Computed values

Task: estimate the harmonic transition-state theory on r²SCAN+rVV10//rev-vdW-DF2 result for c-[CCH2CH2CH(O)CHCH2CH2CH]* + O* → c-[CCH(O)CH2CH2CCHCH2CH2]* + OH* on Ru(0001) (remark: the same calculation in rev-vdW-DF2 missed its lab check on barriers).
Answer: log10 of the forward rate coefficient in s⁻¹ per surface site at 200 °C, for unit coverages of the reactants -1.4, log10 of the forward rate coefficient in s⁻¹ per surface site at 300 °C, for unit coverages of the reactants 1.2, log10 of the forward rate coefficient in s⁻¹ per surface site at 400 °C, for unit coverages of the reactants 3.0 and common logarithm of the rate constant of the back reaction in s⁻¹ per site, at 300 °C and unit coverages 6.2

Q: What does harmonic transition-state theory on rev-vdW-DF2 give for the bond-breaking step HCOOH* → COOH* + H* on chlorine-precovered molybdenum (110), 8.9 Cl nm⁻² (in-plane cell area 1.12 nm²) (remark: this method missed its lab check on clean surfaces' barriers; the layer rearranges into a higher form than its reference, and a lower one may exist)?
A: The lg(k_fwd/s⁻¹) at 200 °C is -1.0, the lg(k_fwd/s⁻¹) at 300 °C is 0.9, the lg(k_fwd/s⁻¹) at 400 °C is 2.3, the common logarithm of the rate constant of the back reaction in s⁻¹ per site, at 300 °C and unit coverages is 4.2 and the log10 of the reactive uptake coefficient at 300 °C, excluding site blocking by the layer is -12.4.

Task: estimate the harmonic transition-state theory on RPBE//rev-vdW-DF2 result for the elementary step acac* + CH3CH2OH* -> Hacac* + CH3CH2O* on the Ir(111) surface (Hacac: acetylacetone (enol), acac: acetylacetonate) (remark: the saddle is only one stage's, and another may be higher; DFT didn't follow the whole path).
Answer: log10 of the forward rate coefficient in s⁻¹ per surface site at 200 °C, for unit coverages of the reactants 7.8, log10 of the forward rate coefficient in s⁻¹ per surface site at 300 °C, for unit coverages of the reactants 8.7 and log10 of the forward rate coefficient in s⁻¹ per surface site at 400 °C, for unit coverages of the reactants 9.4

Q: What does harmonic transition-state theory on rev-vdW-DF2 give for N2H4* → NH2NH* + H* on Rh(111) already carrying 7.9 × 10¹⁴ NH/cm² (in-plane cell area 1.01 nm²) (remark: this method missed its lab check on clean surfaces' barriers; the layer rearranges into a higher form than its reference, and a lower one may exist)?
A: The lg(k_fwd/s⁻¹) at 200 °C is 2.3, the lg(k_fwd/s⁻¹) at 300 °C is 4.2, the lg(k_fwd/s⁻¹) at 400 °C is 5.6, the common logarithm of the rate constant of the back reaction in s⁻¹ per site, at 300 °C and unit coverages is 10.1 and the log10 of the reactive uptake coefficient at 300 °C, excluding site blocking by the layer is -8.4.